TaCu3Po2Se2 (space group Cmm2) | r²SCAN+rVV10 shifted to the HSE06 gap | refractive index at long wavelengths: 3.01 | electronic permittivity: 9.03 | refractive index at 589 nm: 3.63 | birefringence at long wavelengths: 0.202 | birefringence at 589 nm: 0.332 | onset of direct absorption at 1 per μm: 2.15 eV
NiP2O7 (space group P-1, no. 2) | r²SCAN+U shifted to the HSE06 gap | refractive index at long wavelengths: 2.32 | electronic permittivity: 5.37 | refractive index at 589 nm: 2.94 | birefringence at long wavelengths: 0.390 | birefringence at 589 nm: 1.067 | onset of direct absorption at 1 per μm: 2.14 eV
AcSeI (space group P4/nmm, no. 129) | r²SCAN+rVV10 shifted to the HSE06 gap | refractive index at long wavelengths: 2.29 | electronic permittivity: 5.25 | refractive index at 589 nm: 2.40 | birefringence at long wavelengths: 0.064 | birefringence at 589 nm: 0.083 | Abbe number: 16
La3Ti4O12 (space group Pnma, no. 62) | r²SCAN+U shifted to the HSE06 gap | refractive index at long wavelengths: 3.47 | electronic permittivity: 12.1 | refractive index at 589 nm: 2.04 | birefringence at long wavelengths: 1.524 | birefringence at 589 nm: 0.247 | onset of direct absorption at 1 per μm: 0.50 eV